DFT-r2SCAN gives V9GaGe2 (Pmmm) a magnetic moment of 0.00 μB/atom.
r2SCAN+U gives K₃Ca₂VF₉ (P-3m1, trigonal) a me* of 0.56 m₀.
r2SCAN+rVV10 predicts that Ba₂PtBi₅ (I4mm, tetragonal) has an interband imaginary permittivity ε″ at 3 eV of 8.7 and an interband imaginary permittivity ε″ at 5 eV of 5.7.
DFT-r2SCAN gives V2Ir3Pt (Cmmm) an incompressibility of 305 GPa.